At the HSE level, an O vacancy with one H 2.1 Å away (charge 0; as H on metal; the missing O was bonded to 1 In, 1 Ga and 2 Zn; the metals nearest to the vacant site are Zn at 1.6 Å, Zn at 1.9 Å, In at 2.2 Å, Ga at 3.0 Å and Ga at 3.5 Å) in amorphous In-Ga-Zn-O (In:Ga:Zn = 1:1:2) (remark: not checked against measurements; a learned potential made the glass; it may ionize in a larger cell) shows an energy relative to the mean of the two neighbouring charge states (positive if this form is never stable) of 0.91 eV.

At the GGA-PBEsol level, the band of the Si-N stretch of NH2 bonded to Ru and Si (one mode per cell) at the reacting site after the step Ru(chd)(CO)3 → Ru(chd)(CO)2* + CO (chd = 1,3-cyclohexadiene) on β-Si3N4(0001) with 6.0 NH2 and 6.0 NH per nm² (1.5 nm² cell) (remark: not checked against measurements; the product may have lower forms) shows an infrared intensity (per cell, field normal to the surface) of 37 km/mol.